1. bare RuAl(110) surface, Br atom (bonded to 2 Ru of the surface; one of 2 alike) of reacted Br2 (split into 2 × Br (on Ru)), adsorbed at a surface density of 1.00 × 10¹⁴ per cm²: RPBE ΔSCF on r2SCAN+rVV10 geometries (remark: not checked against measurements; other products may be lower) core-level Br 3d5/2 binding-energy shift (relative to Br bonded to Br in gaseous Br2, after adding the adsorbate-free surface's work function) -3.72 eV
2. gas-phase dissociative electron attachment e⁻ + In(NHMe)3 → In(NHMe)2⁻ + NHMe: r2SCAN-D4//ωB97X-D3(BJ) (remark: not checked against measurements) thermochemical threshold energy at 0 K 0.51 eV
3. bare copper(111), reaction Hf(NMe2)4 → C8H23HfN4* + H* (by C-H scission; Hf(NMe2)4 = tetrakis(dimethylamido)hafnium) at a full inhibitor layer of HCOOH (bound by HCOOH → CHO2* + ½ H2; 6.7 per nm²), lateral cell area 1.48 nm², under 10 Pa of gas: transition-state theory on rev-vdW-DF2//r2SCAN+rVV10 (remark: not checked against measurements; an unconfirmed saddle; the inhibitors move aside, over an unknown barrier; with estimated vibrations) Arrhenius activation energy of the reaction from the adsorbed state (250 °C) 0.56 eV, log10 of the rate constant of the reaction from the adsorbed state in s⁻¹ (250 °C) 7.7, log10 of the reverse rate constant in s⁻¹ (250 °C) 5.1, log10 of the reaction probability per collision (250 °C) -7.8
4. the gas-phase dissociative ionization e⁻ + Fe(C2H4)(CO)3 → Fe(C2H4)(CO)2 + CO⁺ + 2 e⁻: ωB97M-V//ωB97X-D3(BJ) (remark: not checked against measurements; a ground state's spin is unsure) thermochemical threshold energy at 0 K 15.19 eV
5. rock salt Al0.67Sc0.33N with Mg on 18.8% of the cation sites and compensating vacancies on 6.25% of the N sites, stress-free, one quasi-random Al23Sc16Mg9N45 cell: LDA (remark: not checked against measurements) lattice constant a 4.247 Å
6. beta-Ga2O3 [C2/m], Si on Ga's site next to interstitial O, in its lowest form at each charge: r2SCAN (remark: not checked against measurements) transition level above valence band (+1/-1) 1.90 eV, pressure coefficient of the transition level's height above the valence band (+1/-1) -1 meV/GPa, pressure coefficient of the transition level's depth below the conduction band (+1/-1) 46 meV/GPa
7. the reaction CH3CHCHC* → CH3CCHC* + H* on Ru(10-15): rev-vdW-DF2 (remark: not checked against measurements) reaction energy (each species adsorbed separately) -0.39 eV
8. Ruddlesden-Popper Sr3Hf2O7, (001) film at -2% biaxial strain, space group C2/c, the ideal Ruddlesden-Popper cell's axes a ≤ b, single domain at 0 K and fixed strain: PBEsol (remark: not checked against measurements) permittivity between fields of ±1 MV/cm (normal to the film) 17.7, polarization induced by 1 MV/cm (normal to the film) 1.48 μC/cm², energy density stored at 1 MV/cm (normal to the film) 0.74 J/cm³
9. gas-phase reaction MoOBr → MoO + Br: a collision-limit estimate on r2SCAN-D4//PBE0-D3(BJ) with Lindemann falloff (remark: not checked against measurements) log10 of an upper bound on the rate constant in s⁻¹ (300 °C, in 100 Pa of N2) -26.7
10. amorphous mixed oxide of indium, gallium and zinc in the atomic proportions 2:1:1, In atom (bonded to 6 O; to 5 O without the defect; 2.76 Å from the defect) at interstitial H (charge -1; as a hydroxyl; nearest metals In at 2.8 Å, In at 2.8 Å, In at 2.9 Å, In at 3.0 Å and In at 3.1 Å): r2SCAN (remark: such values missed their lab check, which had only other elements; a learned potential made the glass; it may ionize in a larger cell; metals trap two of the electrons, and in HSE06 such forms are almost never as stable as charge +1; includes a lasting rearrangement of the glass) quadrupole coupling C_Q of ¹¹⁵In -322 MHz, field-gradient asymmetry η 0.64
11. zinc blende GaAs [F-43m], H_As, neutral, off-site H, vacancy–interstitial-like, defect concentration 1×10²⁰ cm⁻³: HSE06 (partly with r2SCAN force constants) + T-matrix and Boltzmann transport (remark: the same calculation in r2SCAN missed its lab check; from a small supercell, whose images affect the defect strongly; rough, as an atom is too loosely held to be harmonic) reduction of the lattice thermal conductivity at 300 K 71 %, added thermal resistivity at 300 K 53 m K/kW
12. CrB-type HfAl [Cmcm], averaged over orientations, single crystal with fully diffuse surfaces: PBEsol + a Boltzmann size-effect model (remark: not checked against measurements; its bulk resistivity comes from a calculation that missed its lab check) square-wire resistivity at 295 K (5 nm wide) 70.7 μΩ cm, square-wire resistivity at 295 K (10 nm wide) 52.8 μΩ cm, square-wire resistivity at 295 K (20 nm wide) 44.1 μΩ cm, square-wire resistivity at 295 K (50 nm wide) 39.3 μΩ cm